DFT results

formula; space group; method; mean atomic volume [A^3/atom]
AcLiAsH; P4/nmm; r2SCAN; 19.4
SrAg2Rb3F9; C2/m; r2SCAN; 18.0
Ga2Se2S; Cc; r2SCAN; 24.0
Rb3Mg2USe6; C2/m; r2SCAN+rVV10; 28.2
La5AlGe2; I4/mcm; r2SCAN; 30.0
La2Co2Si; C2/c; r2SCAN; 19.6
KAg2PSe3S; Cm; r2SCAN+rVV10; 24.6
GaRu2CoSc4; R-3m; r2SCAN; 16.7
GaCaAs; Pnma; r2SCAN; 23.4
YLa2P3; P-3m1; r2SCAN+rVV10; 26.0
WBrCl3; P-1; r2SCAN+U+rVV10; 25.9
Bi2YNa3Te6; C2/m; r2SCAN+rVV10; 32.0